First-principles data

CoAuCuBi3 (space group P-3m1), under biaxial strain of -2.4% in the (11-20) plane; BLYP; density of states within about 0.4 eV of the Fermi level: 0.696 states/eV per atom
MoW2Se3Te3 (space group P3m1), at p = 4 GPa; DFT-HSE06; calculated band gap: 0.00 eV
MgCdSn2O4 (space group Pmm2); rev-vdW-DF2; lowest optical phonon at the zone centre (negative if imaginary): 68.02 cm⁻¹; onset of strong absorption (10 per μm): 1.301 eV; reflectance at 589 nm: 23.66 %; refractive index at 589 nm: 2.255; extinction coefficient at 589 nm: 1.105; refractive index at 193 nm: 1.508
Ca3Cu2O4Cl2 (space group I4/mmm), under biaxial strain of -2% in the (100) plane; DFT (LDA); density of states within about 0.4 eV of the Fermi level: 0.147 states/eV per atom